DFT results

Tl₃Ti₃I₁₄ [P-1] was studied in r2SCAN+rVV10, where its ΔH_f equals -0.8 eV/atom.
Li₃RhGe [R3m] was studied in r2SCAN+rVV10, where its ΔH_f equals -0.4 eV/atom.
Within r²SCAN, CuZnMnO₄ [Imma] is found to have a ΔH_f of -1.6 eV/atom.
Within r²SCAN, AlB2-type VB₂ [P6/mmm] is found to have a ΔH_f of -0.8 eV/atom. Measurements on VB2 (P6/mmm) find a formation enthalpy of -203.76 kJ/mol (298 K).
NiMnF₆ [R-3] was studied in r2SCAN+U, where its ΔH_f equals -2.5 eV/atom.
Within r²SCAN, alpha-ReO₂ is found to have a ΔH_f of -1.6 eV/atom. Measurements on it find a formation enthalpy of -432.6 kJ/mol (monoclinic, 298 K).
Within HSE, CsTlHfO3 [Ama2] is found to have a ΔH_f of -2.2 eV/atom.
SeIBr [R3] was studied in r2SCAN+D4, where its ΔH_f equals 0.0 eV/atom.
Within GGA-PBE, RbAgSe [P63/mmc] is found to have a ΔH_f of -0.7 eV/atom.
Rb2PdI2Br4 [I4/mmm] was studied in r2SCAN+rVV10, where its ΔH_f equals -1.1 eV/atom.
Ca(OH)Br [P6₃mc] was studied in rev-vdW-DF2, where its ΔH_f equals -2.1 eV/atom.
LuPdAl [P6₃/mmc] was studied in r²SCAN, where its ΔH_f equals -0.8 eV/atom.